- V5Ni (Cmmm): HSE06 (remark: doubtful: it includes the strain energy of another functional's geometry) formation energy -0.05 eV per atom
- WMo2S6 (Cm), two-dimensional structure, 4 layers thick: LDA mean electron effective mass 0.40 electron masses
- ordered Sc2S0.5Se2.5 (C2/m): MS0 density of states within about 0.4 eV of the Fermi level 0.077 states/eV per atom
- La5YSb6 (C2/m), neutral Cu at an interstitial site, cell size N_atoms = 36: HSE06 density of states within about 0.4 eV of the Fermi level 0.116 states/eV per atom
- Hf3Zr3Ir4Cu2 (C2/m): r2SCAN mean distance from Zr to its 8 nearest neighbours 2.826 Å, mean distance from Hf to its 8 nearest neighbours 2.826 Å
- RbK2Mn2F7 (I4/mmm), substitutional Al impurity at the Mn site, 1/4 substitution: SCAN+rVV10 (remark: not the ground state; doubtful: it includes the strain energy of another functional's geometry) substitution energy -0.44 eV
- K2AgAuS2 (C2/m), (010) surface, 12.6 Å film: TM (remark: doubtful: it includes the strain energy of another functional's geometry) surface energy 0.27 J/m²
- AuAg2 (P-62m), substitutional Li impurity at the Au site (site 1 of 2), 1/9 substitution: r2SCAN substitution energy -0.50 eV
- Ba2Zn2O2SeTe (P3m1), (11-20) surface, 4.2 Å film: r²SCAN+D3(BJ)-ATM surface energy 0.49 J/m²
- TiRuO3 (P21/m): PBEsol shear modulus (Hill average) 59.33 GPa, Young's modulus (Hill average) 153.2 GPa, Poisson's ratio (Hill average) 0.291, longitudinal speed of sound in a polycrystal 5.958 km/s, transverse speed of sound in a polycrystal 3.232 km/s
- Cu5AlP (P4/mmm), neutral H at an interstitial site, cell size N_atoms = 28: OFR2 density of states within about 0.4 eV of the Fermi level 0.278 states/eV per atom
- indium(I) sulfide (R-3m), substitutional Pb impurity at the In site (3-fold site), 1/16 substitution: r2SCAN substitution energy 0.43 eV